Compound & System & Functional & Remark & k$_B$ T² d ln k$_{des}$/dT for molecular desorption at 250 °C [eV] & Common logarithm of k$_{des}$ in s⁻¹ for the molecularly adsorbed species leaving intact at 150 °C & Common logarithm of k$_{des}$ in s⁻¹ for the molecularly adsorbed species leaving intact at 250 °C & Common logarithm of k$_{des}$ in s⁻¹ for the molecularly adsorbed species leaving intact at 350 °C \\
\hline
amorphous SiO2 with 4.1 OH per nm² & tetrakis(dimethylamido)hafnium adsorbed on a full inhibitor layer of 2,2,6,6-tetramethyl-3,5-heptanedione (enol) (bound by Hthd + OH* → C11H19O2* + H2O; 1.4 per nm²), less one molecule per cell,, 1.45 nm² cell & transition-state theory on optB88-vdW//r²SCAN+rVV10 & not checked against measurements; one patch of a glass that a learned potential made; the slab has a lower form; with estimated vibrations & 1.32 & 6.6 & 9.6 & 11.6 \\